Computed values

Compound	Symmetry	Method	L* value	Redness (a*)	Color parameter b*	C*
SrCa2YPt	P4/mmm	r2SCAN	81	0.00	5	5
Au$_{6}$PtPd$_{2}$	C2/m, #12	r2SCAN	82	1	6	6
AuCu$_{2}$Pt$_{9}$	P4/mmm, #123	r2SCAN	89	-2	5	5
rock-salt LaO	Fm-3m	r2SCAN	88	-13	39	41